Computed values

SrO [P6₃/mmc] by r2SCAN -> per-atom electron population of the occupied O(2p) states 5.4, oxygen 2p band centre (filled states only, valence band top at zero) -0.92 eV
KAl₂O₂(PO₄) [C2/c] by r2SCAN -> per-atom electron population of the occupied K(3p) states 6.0, potassium 3p band centre (filled states only, valence band top at zero) -11.41 eV, per-atom electron population of the occupied Al(3p) states 0.7, aluminum 3p band centre (filled states only, valence band top at zero) -4.25 eV, per-atom electron population of the occupied P(3p) states 1.1, phosphorus 3p band centre (filled states only, valence band top at zero) -5.85 eV
C₃₄H₄₂Cl₂N₂ [P1̄] by r²SCAN+rVV10 -> per-atom electron population of the occupied C(2p) states 2.9, carbon 2p band centre (filled states only, valence band top at zero) -4.71 eV, per-atom electron population of the occupied H(1s) states 0.7, hydrogen 1s band centre (filled states only, valence band top at zero) -5.22 eV, per-atom electron population of the occupied N(2p) states 3.8, nitrogen 2p band centre (filled states only, valence band top at zero) -3.76 eV
LiSi2B [P42/nmc] by r2SCAN -> per-atom electron population of the occupied Si(3p) states 2.8, silicon 3p band centre (filled states only, valence band top at zero) -4.08 eV, per-atom electron population of the occupied B(2p) states 3.0, boron 2p band centre (filled states only, valence band top at zero) -3.89 eV
Sc₅ZrSb₆ [C2/m] by r²SCAN+rVV10 -> per-atom electron population of the occupied Sb(5p) states 4.0, antimony 5p band centre (filled states only, Fermi level at zero) -2.91 eV
HgBiSb [P2₁/m] by r²SCAN+rVV10 -> per-atom electron population of the occupied Hg(5d) states 10, mercury 5d band centre (filled states only, Fermi level at zero) -6.86 eV, per-atom electron population of the occupied Bi(6s) states 1.9, bismuth 6s band centre (filled states only, Fermi level at zero) -11.19 eV, per-atom electron population of the occupied Bi(6p) states 3.2, bismuth 6p band centre (filled states only, Fermi level at zero) -3.01 eV
alpha-As₂Te₃ [C2/m] by r²SCAN+rVV10 -> per-atom electron population of the occupied As(4s) states 1.9, arsenic 4s band centre (filled states only, valence band top at zero) -10.64 eV, per-atom electron population of the occupied As(4p) states 3.0, arsenic 4p band centre (filled states only, valence band top at zero) -3.94 eV, per-atom electron population of the occupied Te(5s) states 1.9, tellurium 5s band centre (filled states only, valence band top at zero) -11.00 eV
CsCO2N6 [P21/c] by r2SCAN -> per-atom electron population of the occupied Cs(5p) states 6.0, cesium 5p band centre (filled states only, valence band top at zero) -5.88 eV, per-atom electron population of the occupied C(2p) states 2.2, carbon 2p band centre (filled states only, valence band top at zero) -6.16 eV, per-atom electron population of the occupied O(2p) states 4.5, oxygen 2p band centre (filled states only, valence band top at zero) -2.72 eV
HgAu2Se2 [C2/m] by r²SCAN+rVV10 -> per-atom electron population of the occupied Hg(5d) states 9.9, mercury 5d band centre (filled states only, valence band top at zero) -6.88 eV, per-atom electron population of the occupied Au(5d) states 9.6, gold 5d band centre (filled states only, valence band top at zero) -3.12 eV, per-atom electron population of the occupied Se(4p) states 4.6, selenium 4p band centre (filled states only, valence band top at zero) -3.07 eV
Pb₂Ti₃O₈ [C2/m] by r²SCAN+rVV10 -> per-atom electron population of the occupied Pb(6s) states 1.8, lead 6s band centre (filled states only, valence band top at zero) -5.76 eV, per-atom electron population of the occupied Pb(6p) states 0.9, lead 6p band centre (filled states only, valence band top at zero) -3.86 eV, per-atom electron population of the occupied Ti(3d) states 1.9, titanium 3d band centre (filled states only, valence band top at zero) -4.07 eV
C17H20N2O [P1] by r²SCAN+rVV10 -> per-atom electron population of the occupied N(2p) states 3.7, nitrogen 2p band centre (filled states only, valence band top at zero) -5.63 eV
MnCo₄Ga₃ [R3̄m] by r2SCAN -> per-atom electron population of the occupied Ga(4p) states 2.5, gallium 4p band centre (filled states only, Fermi level at zero) -4.20 eV
EuRh₃B [Pm3̄m] by r2SCAN -> per-atom electron population of the occupied B(2p) states 2.4, boron 2p band centre (filled states only, Fermi level at zero) -4.05 eV
HfCrB₄ [Pbam] by r2SCAN -> per-atom electron population of the occupied Hf(5d) states 2.9, hafnium 5d band centre (filled states only, Fermi level at zero) -4.50 eV, per-atom electron population of the occupied Cr(3d) states 5.1, chromium 3d band centre (filled states only, Fermi level at zero) -2.86 eV, per-atom electron population of the occupied B(2p) states 2.5, boron 2p band centre (filled states only, Fermi level at zero) -5.58 eV
TiSeO₃F₂ [P2₁/c] by r²SCAN+rVV10 -> per-atom electron population of the occupied Ti(3d) states 1.9, titanium 3d band centre (filled states only, valence band top at zero) -3.56 eV, per-atom electron population of the occupied Se(4p) states 2.0, selenium 4p band centre (filled states only, valence band top at zero) -4.63 eV, per-atom electron population of the occupied O(2p) states 4.8, oxygen 2p band centre (filled states only, valence band top at zero) -2.44 eV
Sc₃Ir₂PdAl₃ [P6̄2m] by r2SCAN -> per-atom electron population of the occupied Sc(3d) states 1.8, scandium 3d band centre (filled states only, Fermi level at zero) -2.47 eV, per-atom electron population of the occupied Ir(5d) states 8.2, iridium 5d band centre (filled states only, Fermi level at zero) -2.92 eV, per-atom electron population of the occupied Pd(4d) states 9.3, palladium 4d band centre (filled states only, Fermi level at zero) -4.26 eV
Sr₂Rh₄Sn₃ [Cmce] by r2SCAN -> per-atom electron population of the occupied Rh(4d) states 8.6, rhodium 4d band centre (filled states only, Fermi level at zero) -2.07 eV, per-atom electron population of the occupied Sn(5s) states 1.4, tin 5s band centre (filled states only, Fermi level at zero) -7.88 eV, per-atom electron population of the occupied Sn(5p) states 2.8, tin 5p band centre (filled states only, Fermi level at zero) -3.12 eV
SrZrRuO₆ [P3̄1c] by r2SCAN -> per-atom electron population of the occupied Zr(4d) states 1.7, zirconium 4d band centre (filled states only, Fermi level at zero) -3.64 eV, per-atom electron population of the occupied Ru(4d) states 5.4, ruthenium 4d band centre (filled states only, Fermi level at zero) -4.90 eV, per-atom electron population of the occupied O(2p) states 4.9, oxygen 2p band centre (filled states only, Fermi level at zero) -2.73 eV
NbTe₃ [P2₁/m] by r²SCAN+rVV10 -> per-atom electron population of the occupied Nb(4d) states 4.2, niobium 4d band centre (filled states only, Fermi level at zero) -3.04 eV, per-atom electron population of the occupied Te(5s) states 1.8, tellurium 5s band centre (filled states only, Fermi level at zero) -11.85 eV, per-atom electron population of the occupied Te(5p) states 4.1, tellurium 5p band centre (filled states only, Fermi level at zero) -3.57 eV
TiRh₄Zn₂Ge [P4/mmm] by r2SCAN -> per-atom electron population of the occupied Ti(3d) states 2.8, titanium 3d band centre (filled states only, Fermi level at zero) -3.09 eV, per-atom electron population of the occupied Rh(4d) states 8.5, rhodium 4d band centre (filled states only, Fermi level at zero) -3.23 eV, per-atom electron population of the occupied Zn(3d) states 10, zinc 3d band centre (filled states only, Fermi level at zero) -7.69 eV
Fe₂Ti₃Sn(PO₄)₆ [P1] by r²SCAN+U -> per-atom electron population of the occupied Fe(3d) states 6.1, iron 3d band centre (filled states only, valence band top at zero) -4.83 eV, per-atom electron population of the occupied Ti(3d) states 2.0, titanium 3d band centre (filled states only, valence band top at zero) -4.67 eV, per-atom electron population of the occupied Sn(5s) states 0.6, tin 5s band centre (filled states only, valence band top at zero) -11.14 eV
Ba6RhPd2Pt [R3] by r2SCAN -> per-atom electron population of the occupied Pt(5d) states 9.5, platinum 5d band centre (filled states only, Fermi level at zero) -2.74 eV
CePtH [Cmcm] by r2SCAN -> per-atom electron population of the occupied H(1s) states 1.1, hydrogen 1s band centre (filled states only, Fermi level at zero) -4.29 eV
LiLa₂MoO₆ [P2₁/c] by r²SCAN+U -> per-atom electron population of the occupied La(5d) states 1.1, lanthanum 5d band centre (filled states only, valence band top at zero) -4.04 eV, per-atom electron population of the occupied La(4f) states 0.2, lanthanum 4f band centre (filled states only, valence band top at zero) -3.04 eV, per-atom electron population of the occupied Mo(4d) states 3.4, molybdenum 4d band centre (filled states only, valence band top at zero) -4.89 eV
Cd2SnSiAs4 [I-42m] by r²SCAN+rVV10 -> per-atom electron population of the occupied Cd(4d) states 10, cadmium 4d band centre (filled states only, Fermi level at zero) -8.71 eV, per-atom electron population of the occupied Sn(5s) states 1.3, tin 5s band centre (filled states only, Fermi level at zero) -8.16 eV, per-atom electron population of the occupied Sn(5p) states 2.2, per-atom electron population of the occupied Si(3p) states 2.4
AgCdScCl6 [P-31c] by r²SCAN+rVV10 -> per-atom electron population of the occupied Ag(4d) states 9.9, silver 4d band centre (filled states only, valence band top at zero) -1.44 eV, per-atom electron population of the occupied Cd(4d) states 10, cadmium 4d band centre (filled states only, valence band top at zero) -7.39 eV, per-atom electron population of the occupied Sc(3d) states 1.5, per-atom electron population of the occupied Cl(3p) states 5.5
C₃H₁₄FGe₂InN₂O₇ [P1̄] by r²SCAN+rVV10 -> per-atom electron population of the occupied In(5p) states 0.8, indium 5p band centre (filled states only, valence band top at zero) -2.73 eV, per-atom electron population of the occupied Ge(4s) states 0.5, germanium 4s band centre (filled states only, valence band top at zero) -7.18 eV, per-atom electron population of the occupied Ge(4p) states 1.0, germanium 4p band centre (filled states only, valence band top at zero) -3.98 eV
Y₂InAlC [P4/mmm] by r2SCAN -> per-atom electron population of the occupied Al(3p) states 1.8, per-atom electron population of the occupied C(2p) states 3.6, carbon 2p band centre (filled states only, Fermi level at zero) -3.26 eV
Y4AuGa12 [Im-3m] by r2SCAN -> per-atom electron population of the occupied Y(4d) states 2.3, yttrium 4d band centre (filled states only, Fermi level at zero) -2.83 eV, per-atom electron population of the occupied Au(5d) states 9.5, gold 5d band centre (filled states only, Fermi level at zero) -5.79 eV, per-atom electron population of the occupied Ga(4s) states 1.1, gallium 4s band centre (filled states only, Fermi level at zero) -6.54 eV
In2SiF6 [P-3m1] by r2SCAN -> per-atom electron population of the occupied F(2p) states 5.6, fluorine 2p band centre (filled states only, valence band top at zero) -4.16 eV
Ba4Sb2O [P21/m] by r²SCAN+rVV10 -> per-atom electron population of the occupied Ba(5p) states 5.9, barium 5p band centre (filled states only, valence band top at zero) -13.21 eV, per-atom electron population of the occupied Sb(5s) states 1.8, antimony 5s band centre (filled states only, valence band top at zero) -7.62 eV, per-atom electron population of the occupied Sb(5p) states 4.8, antimony 5p band centre (filled states only, valence band top at zero) -0.79 eV
ScMnPdPt [Pmmm] by r2SCAN -> per-atom electron population of the occupied Sc(3d) states 1.8, scandium 3d band centre (filled states only, Fermi level at zero) -3.24 eV, per-atom electron population of the occupied Mn(3d) states 5.5, manganese 3d band centre (filled states only, Fermi level at zero) -3.32 eV, per-atom electron population of the occupied Pd(4d) states 9.3, palladium 4d band centre (filled states only, Fermi level at zero) -3.75 eV